Calculated properties

* monoclinic HfO2 (No. 14), Ag in an interstitial position, net spin 0 μB at charge +1 and 1 μB at charge 0: DFT-HSE06 (remark: one charge is never the lowest (negative U); from an extrapolated curve; such barriers missed their lab check, and real ones can be far lower) Eb,n (classical, CC diagram, q = +1 before capture) 0.01 eV, activation barrier for capture of an electron at charge +1, Marcus model 0.02 eV